Calculated properties

Q: What does r²SCAN give for B2 AlNi?
A: The a-axis length is 2.861 angstrom, the mass density is 6.072 g cm⁻³, the mean nearest-neighbour distance is 2.478 angstrom and the mean separation ⟨d⟩ between nickel and its 8 closest neighbors is 2.478 angstrom.
In experiments on it, a = 2.91 Å (β, ordered bcc) and the density is 5.86 g/cm³.

Task: estimate the HSEsol result for Co3NiFe4 in Im-3m (remark: without LO-TO splitting).
Answer: highest optical phonon frequency at Γ 312 cm^-1